Compound, Symmetry, Case, Functional, Remark, Result
interface between LuNbO4 and 4H-SiC, -, -, r2SCAN with hybrid band edges, a learned potential made the glass; this method failed a lab check: barrier for electrons, ΔEc (LuNbO4 relative to 4H-SiC) -0.071 eV
AuAg4Pd4, "I4/mmm, tetragonal", -, DFT (r2SCAN), -, principal component of the electric field gradient at the gold site 6.26 ×10²¹ V/m²; gold electric field gradient (EFG) asymmetry parameter 0.00; unsigned quadrupole coupling constant (QCC) of Au 82.8 MHz; highest Au NQR frequency 41.4 MHz
ZnAu2La, "Pnma, orthorhombic", 197Au Mössbauer resonance, DFT (r2SCAN), -, Au Mössbauer ΔEQ -2.19 mm/s; principal component of the electric field gradient at the gold site -20.6 ×10²¹ V/m²; gold electric field gradient (EFG) asymmetry parameter 0.18
BaGa2SiO6, C2/c, at 300 K, DFT (r2SCAN), -, "median phonon group velocity (heat-carrying modes, minimum-κ direction) 1.2 km/s; median relaxation time of heat-carrying phonons along the lowest-κ direction 2.3 ps"
RuCs4O5, "C2, monoclinic", -, DFT (r2SCAN), -, me* at 9° from [10−1] 14 mₑ; me* at 17° from [101] 45 mₑ
Pd2IrMg3Y3, "P-62m, hexagonal", 193Ir Mössbauer resonance, DFT (r2SCAN), -, Ir Mössbauer ΔEQ 1.15 mm/s; principal component of the electric field gradient at the iridium site 7.43 ×10²¹ V/m²; iridium electric field gradient (EFG) asymmetry parameter 0.00
Zn2IrZr3, "P-3m1, trigonal", 193Ir Mössbauer resonance, DFT (r2SCAN), -, Ir Mössbauer ΔEQ 0.45 mm/s; principal component of the electric field gradient at the iridium site 2.95 ×10²¹ V/m²; iridium electric field gradient (EFG) asymmetry parameter 0.00
Ga3Ni2MnTi3, "P-62m, hexagonal", -, r2SCAN+SOC, -, orbital moment μL of Ni for spins parallel to the a axis 0.006 μ_B
Al4RhMn3, "P2/m, monoclinic", -, r2SCAN+SOC, -, MAE per unit volume 0.16 MJ/m³; MCA energy 0.036 meV per magnetic atom
RuNi5, "Cmmm, orthorhombic", -, r2SCAN+SOC, -, orbital moment μL of Ru for spins parallel to the a axis 0.062 μ_B; orbital moment μL of Ru for b-axis magnetisation 0.071 μ_B
BaZn2O3, Immm, "interstitial Zn, in the growth that favours it most", r2SCAN with HSE06 band edges, -, ΔHf (EF = E_VBM + Eg/2) 2.39 eV
IrRh4Fe5, "P4/mmm, tetragonal", -, r2SCAN+SOC, -, MAE per unit volume 0.51 MJ/m³; MCA energy 0.085 meV per magnetic atom; μ₀H_a 0.66 T; magnetic hardness parameter √(K/(μ₀M_s²)) 0.42; BH_max limit 662 kJ/m³
NiVSe4, Cm, -, r2SCAN+SOC, -, MAE per unit volume 0.20 MJ/m³; MCA energy 0.15 meV per magnetic atom
Be2GeSiAs4, "I-4, tetragonal", "point defect Va_Be, crystallographic site 2a located at 0, 0, 0", hybrid DFT (HSE06), -, transition level ε(-2/-1) measured from the VBM 0.68 eV; transition level ε(-2/-1) measured down from the CBM 0.57 eV
NpLiCs2Cl6, "Fm-3m, cubic", -, hybrid DFT (HSE06), -, calculated smallest valence-to-conduction band separation at the same k-point 3.75 eV
Ba2MnP2O8, "P21/c, monoclinic", temp. 300 K, r2SCAN+U, -, heat-capacity-weighted relative anharmonic linewidth (% of phonon frequency) 4.9
CeGeOS2, "P21/m, monoclinic", -, DFT (r2SCAN), -, energy above the convex hull 46 meV atom⁻¹; E_coh per atom 5.18 eV per atom; density of states at the Fermi level 0.21 per eV per atom; bare electronic specific heat coefficient γ 2.45 mJ/(mol K²); crystal density 5.30 g/cm3
OsU3Tl2O12, "Cm, monoclinic", -, DFT (r2SCAN), -, principal component of the electric field gradient at the osmium site 1.37 ×10²¹ V/m²; osmium electric field gradient (EFG) asymmetry parameter 0.59; unsigned quadrupole coupling constant (QCC) of Os 28.4 MHz; highest Os NQR frequency 15.0 MHz
GaZnBaF7, "P21/c, monoclinic", "point defect Si_Ga, at the chemical potential limit most favorable to the defect", r2SCAN with HSE06 band edges, further charges may be stable, ΔHf (EF = E_VBM + Eg/2) -0.64 eV
In3Au2Ca3, "P-62m, hexagonal", -, DFT (r2SCAN), -, principal component of the electric field gradient at the gold site 30.4 ×10²¹ V/m²; gold electric field gradient (EFG) asymmetry parameter 0.00
In2La3, "P4/mbm, tetragonal", -, DFT (r2SCAN), -, principal component of the electric field gradient at the indium site 4.05 ×10²¹ V/m²; indium electric field gradient (EFG) asymmetry parameter 0.21; unsigned quadrupole coupling constant (QCC) of In 75.6 MHz; highest In NQR frequency 12.6 MHz
Bi4Te3Se3, Cm, electrons, HSE06+SOC, -, "S (900 K, doping 1e+18 cm⁻³) -31 μV/K"
MnAsF2, "P21/m, monoclinic", -, r2SCAN+U+rVV10, -, energy above the convex hull 210 meV atom⁻¹; crystal density 3.86 g/cm3
InZn3CuS5, "P1, triclinic", -, GW (G₀W₀@r2SCAN), -, calculated bandgap 2.31 eV
IrNaRbBr6, "P312, trigonal", -, r2SCAN+rVV10, -, magnitude of the spin contribution to the iridium magnetic moment in the presence of SOC 0.09 μ_B
Cr2Pd9Ag, P4/mmm, -, r2SCAN+SOC, -, MAE per unit volume -0.49 MJ/m³; MCA energy -0.27 meV per magnetic atom
RuGaLi4O6, "C2, monoclinic", -, r2SCAN+SOC, -, orbital moment per Ru atom for M ∥ [0.26 −0.03 1] -0.013 μ_B; orbital moment per Ru atom for M ∥ [0.15 1 0.10] -0.009 μ_B
CoCaP4O12, "C2/c, monoclinic", temp. 300 K, r2SCAN+U, -, "lattice thermal conductivity along the a axis within a single 100 nm grain 1.5 W/m·K; single-grain lattice thermal conductivity κl (b axis, 100 nm grain) 1.9 W/m·K; lattice thermal conductivity along the c axis within a single 100 nm grain 1.6 W/m·K"
RhBa2Ge, "R3m, rhombohedral", -, r2SCAN+rVV10, -, principal component of the electric field gradient at the rhodium site 9.89 ×10²¹ V/m²; rhodium electric field gradient (EFG) asymmetry parameter 0.11; principal component of the electric field gradient at the germanium site 7.49 ×10²¹ V/m²; germanium electric field gradient (EFG) asymmetry parameter 0.06; unsigned quadrupole coupling constant (QCC) of Ge 35.5 MHz; highest Ge NQR frequency 5.91 MHz
CuAgBa2S2F2, "P-4m2, tetragonal", -, r2SCAN+SOC, -, undoped conductivity σ divided by scattering time τ at 900 K 5.7e-05 ×10¹⁸ per Ω m s
Au2K3, "Immm, orthorhombic", 197Au Mössbauer resonance, DFT (r2SCAN), -, Au Mössbauer ΔEQ -1.26 mm/s; principal component of the electric field gradient at the gold site -11.1 ×10²¹ V/m²; gold electric field gradient (EFG) asymmetry parameter 0.66
GeI2 on BiClTe, -, -, HSE06 with a spin-orbit shift, -, calculated band gap Eg of BiClTe 1.337 eV; calculated band gap Eg of GeI2 2.665 eV